Simulation summary

At the BLYP level, trigonal F6LiRu (space group P312, no. 149) shows a magnetization M of 0.38 μ_B/atom. At the HISS level, orthorhombic B2Fe3Mn (space group Fmm2, no. 42) shows a magnetization M of 1.98 μ_B/atom.